DFT results

## Zr2MoSi2 (P4/mbm), neutral Mo vacancy, 30-atom cell
MS-PBEl results
electronic DOS in a window of about ±0.4 eV centered on the Fermi energy: 0.412 states/eV per atom

## GdPt2Ge2 (P4/nmm), neutral Pt-on-Ge antisite (5-fold site), 30-atom cell
DFT-r2SCAN results
electronic DOS in a window of about ±0.4 eV centered on the Fermi energy: 0.460 states/eV per atom
spin polarization near the Fermi level: -0.30 %
net μ_spin per cell: 42.84 μ_B
highest spin moment of any atom: 6.808 μ_B